According to r²SCAN+rVV10, In$_{2}$Bi$_{2}$Te$_{5}$ (No. 164) has a strain ε of the layer when freed from the bulk of -0.4 %, a stacking period per layer in the parent crystal of 17.97 angstrom and a d$_{min}$ (interlayer, atom to atom) of 3.88 angstrom.

At the r²SCAN+rVV10 level, Zr$_{5}$As$_{2}$Te$_{4}$ (No. 166) shows a strain ε of the layer when freed from the bulk of 0.0 %, a stacking period per layer in the parent crystal of 20.60 angstrom and a d$_{min}$ (interlayer, atom to atom) of 3.96 angstrom.

According to r²SCAN+rVV10, Sb$_{2}$Br$_{9}$ (No. 164) has a strain ε of the layer when freed from the bulk of 0.0 %, a stacking period per layer in the parent crystal of 9.21 angstrom and a d$_{min}$ (interlayer, atom to atom) of 3.80 angstrom.

At the r²SCAN+rVV10 level, BiPoI (No. 156) shows a strain ε of the layer when freed from the bulk of 0.0 %, a stacking period per layer in the parent crystal of 6.98 angstrom and a d$_{min}$ (interlayer, atom to atom) of 4.00 angstrom.